Computed values

We ran DFT (LDA) on Mn<sub>2</sub>CoNi in P4/mmm, #123 (remark: doubtful: it includes the strain energy of another functional's geometry) and found that its heat of formation is 0.21 eV per atom.

We ran DFT-PBE on CoCuAl in F-43m, #216 and found that its DOS near E<sub>F</sub> (about ±0.2 eV) is 1.023 states/eV per atom, its mean magnitude of the group velocity on the Fermi surface is 2.585 10⁵ m/s, its degree of spin polarisation around E<sub>F</sub> is -40.62 % and its largest local spin magnetic moment μ<sub>spin</sub> is 0.668 μ_B.